DFT results

Within transition-state theory on r2SCAN+rVV10, tricarbonyl(cycloheptatriene)molybdenum adsorbed on a full inhibitor layer of ethanol (bound by EtOH → C2H5O* + ½ H2; 6.7 per nm²), less one molecule per cell, on clean (110) facet of W (simulation cell cross-section 1.48 nm²) (remark: not checked against measurements; it binds more strongly between the inhibitors; rates may be too high at low temperature; the reference layer relaxed to a lower form; with estimated vibrations) is found to have a log10 of the rate constant of molecular desorption in s⁻¹ (150 °C) of 12.9.
MoO2Cl2 adsorbed on a full inhibitor layer of octylphosphonic acid (bound by OctPO3H2 + OH* → PC8H18O3* + H2O; 4.1 per nm²) on amorphous SiO2 with 4.1 OH per nm² (1.45 nm² cell) was studied in transition-state theory on ωB97M-V//r2SCAN+rVV10 (remark: not checked against measurements; one patch of a glass that a learned potential made; the slab has a lower form; with estimated vibrations), where its log10 of the rate constant of molecular desorption in s⁻¹ (250 °C) equals 12.4.
The reaction AlEt3 → C6H14Al* + H* (by C-H scission; AlEt3 = triethylaluminium) at a full inhibitor layer of aniline (bound by aniline → C6H6N* + ½ H2; 5.4 per nm²), less one molecule per cell, on bare Cu(111) (1.48 nm² cell, gas at 10 Pa) was studied in transition-state theory on r2SCAN+rVV10 (remark: not checked against measurements; assumes that the H is carried off; with estimated vibrations), where its log10 of the net rate per site in s⁻¹, ignoring competing reactions (150 °C) equals -4.6, its log10 of the net rate per site in s⁻¹, ignoring competing reactions (250 °C) equals -3.9 and its log10 of the net rate per site in s⁻¹, ignoring competing reactions (350 °C) equals -3.4.
Within transition-state theory on optB88-vdW//r2SCAN+rVV10, the reaction O-[C3H9Si]* + MoCl5 → O-MoCl4* + [C3H9Si]Cl at a full inhibitor layer of (dimethylamino)trimethylsilane (bound by SiMe3(NMe2) + H* → SiC3H9* + C2H7N; 3.1 per nm²), less one molecule per cell, on hydroxylated monoclinic HfO2(-111), with 2.3 terminal OH and 2.3 bridging OH per nm² (1.31 nm² cell, gas at 10 Pa) (remark: not checked against measurements; other bonds change too; the reference layer relaxed to a lower form; with estimated vibrations) is found to have a log10 of the rate constant of the reaction from the adsorbed state in s⁻¹ (400 °C) of 7.1.
Within transition-state theory on optB88-vdW//r2SCAN+rVV10, the reaction [C8H17O3P]H* + MoO2Cl2 → [C8H17O3P]MoOCl2(OH)* at a full inhibitor layer of octylphosphonic acid (bound by OctPO3H2 → PC8H18O3* + ½ H2; 5.0 per nm²), less one molecule per cell, on bare TiN(100) (1.78 nm² cell, gas at 10 Pa) (remark: not checked against measurements; a higher saddle may lie on the way; from a constrained structure, not a true saddle; its electronic state is in doubt; the top may be a constrained point on the way into the layer; with estimated vibrations) is found to have a Arrhenius activation energy of the reaction from the adsorbed state (400 °C) of 0.95 eV, a log10 of the rate constant of the reaction from the adsorbed state in s⁻¹ (400 °C) of 4.9, a log10 of the reverse rate constant in s⁻¹ (400 °C) of 2.7 and a log10 of the forward rate per site in s⁻¹, ignoring the reverse reaction (400 °C) of -0.9.
Within transition-state theory on HSE06-D3(BJ)//r2SCAN+rVV10, bis(ethylcyclopentadienyl)ruthenium adsorbed on a full inhibitor layer of 3-hexyne (bound by hexyne + H* → C6H11*; 2.7 per nm²), less one molecule per cell, on W native oxide, modeled as a-WO3 with 4.1 OH/nm² (at a gas pressure of 10 Pa, in a 1.46 nm² simulation cell) (remark: not checked against measurements; one patch of a glass that a learned potential made; with estimated vibrations) is found to have a log10 of the equilibrium fractional coverage by the intact molecule, ignoring reactions (250 °C) of -5.3.
Within transition-state theory on optB88-vdW//r2SCAN+rVV10, dicobalt hexacarbonyl tert-butylacetylene adsorbed on a full inhibitor layer of butanethiol (bound by BuSH → C4H9S* + ½ H2; 5.7 per nm²), less one molecule per cell, on bare Ru(0001) (1.57 nm² cell, gas at 10 Pa) (remark: not checked against measurements; with estimated vibrations) is found to have a log10 of the equilibrium fractional coverage by the intact molecule, ignoring reactions (250 °C) of -6.2.